Computed values

According to HISS, a Si dangling bond (backed by three N) near the interface of SiO2 on Si3N4 (model 2) (within non-crystalline Si3N4, 2.4 Å from interface no. 2) (remark: one site in one model; the same calculation in HSE06 missed its lab check) has a (+1/0) charge transition level above the VBM of amorphous Si3N4 of 1.53 eV and a (0/-1) charge transition level above the VBM of amorphous Si3N4 of 3.18 eV.